| Crystal | Space group | Case | Method | Remark | ΔE_f [eV] |
|---|---|---|---|---|---|
| Ga4C3 | R-3m | neutral C interstitial, 28-atom cell, C-rich | AM05 | doubtful: it includes the strain energy of another functional's geometry | 4.05 |
| gold tin antimonide AuSn2Sb2 | #2 | neutral Au-on-Sb antisite defect, 30 atoms per supercell, pure elements as reference | r2SCAN+D3(BJ) | doubtful: it includes the strain energy of another functional's geometry | -0.39 |